Simulation summary

At the HSE06-D3(BJ)//r2SCAN+rVV10 level, tricarbonyl(cycloheptatriene)molybdenum adsorbed on Mo native oxide, modeled as a-MoO3 with 4.1 OH/nm² (1.46 nm² supercell) (remark: not checked against measurements; an electron probably moves on adsorption; one patch of a glass that a learned potential made) shows an E_ads of the molecule (negative = bound) of -1.03 eV. At the r2SCAN+rVV10 level, MoO2Cl2 adsorbed on a full inhibitor layer of butanethiol (bound by BuSH + OH* → C4H9S* + H2O; 2.7 per nm²) on amorphous TiO2 with 4.1×10¹⁴ OH/cm² (1.46 nm² supercell) (remark: not checked against measurements; one patch of a glass that a learned potential made) shows an E_ads of the molecule (negative = bound) of -1.31 eV. According to r2SCAN+rVV10, RuO4 adsorbed on a full inhibitor layer of butanal (bound by butanal → C4H7O* + ½ H2; 3.8 per nm²), less one molecule per cell, on bare (0001) face of ruthenium (1.57 nm² supercell) (remark: not checked against measurements) has an E_ads of the molecule (negative = bound) of -4.34 eV. According to optB88-vdW//r2SCAN+rVV10, MoCl5 adsorbed on a full inhibitor layer of ethanol (bound by EtOH + OH* → C2H5O* + H2O; 4.7 per nm²), less one molecule per cell, on amorphous Ta2O5 with 4.7×10¹⁴ OH/cm² (1.27 nm² supercell) (remark: not checked against measurements; it binds more strongly between the inhibitors; one patch of a glass that a learned potential made; the slab has a lower form) has an E_ads of the molecule (negative = bound) of -1.21 eV.